Calculated properties

Calculations on a Zn atom (bonded to 3 O; 3.86 Å from the defect) at an O vacancy (charge 0; the missing O was bonded to 1 In, 1 Ga and 1 Zn; nearest metals In at 1.5 Å, Zn at 1.7 Å, Ga at 2.7 Å, Zn at 2.9 Å and Zn at 3.5 Å) in amorphous InGaZnO4 of low density (4.75 g/cm³) with r2SCAN meta-GGA (remark: not checked against measurements; a learned potential made the glass; includes a lasting rearrangement of the glass; with the core hole its sign may differ) yield a Zn 1s BE shift (initial state only) vs. mean Zn BE of the defect-free film of -0.11 eV and an initial-state Zn 1s core-level binding energy shift relative to the same atom in the defect-free structure of -0.34 eV.